DFT results

| Crystal | Space group | Functional | G [GPa] | E [GPa] |
|---|---|---|---|---|
| Gd3Pd5 | Cmcm | r2SCAN meta-GGA | 25 | 70 |
| Pb3TiO5 | P2_1, monoclinic | r2SCAN meta-GGA | 22 | 52 |
| PbCu3O6 | Cmmm, orthorhombic | r2SCAN meta-GGA | 59 | 160 |
| RbGaGeAs4 | Pnma, orthorhombic | r²SCAN+rVV10 | 21 | 52 |
| CaMg8Cu4 | I4/mmm | r2SCAN meta-GGA | 26 | 68 |
| CuCdSb | F-43m, cubic | r2SCAN meta-GGA | 28 | 74 |
| Ni7PdSi8 | P-1 | r2SCAN meta-GGA | 87 | 225 |
| HfNbSb | I4/mmm, tetragonal | r2SCAN meta-GGA | 37 | 103 |